When a Zn atom (bonded to 4 O and 1 H; to 4 O without the defect; 2.02 Å from the defect) at interstitial H (charge -1; as H on metal; nearest metals Zn at 1.7 Å, Zn at 2.0 Å, Zn at 2.4 Å, Zn at 2.5 Å and Zn at 2.9 Å) in amorphous gallium-zinc oxide (1:5 Ga:Zn) is calculated with HSE06 on r²SCAN geometries (remark: such values missed their lab check; a learned potential made the glass; usually not the lowest form at this charge), the C_Q (e²qQ/h) of ⁶⁷Zn is -17.2 MHz.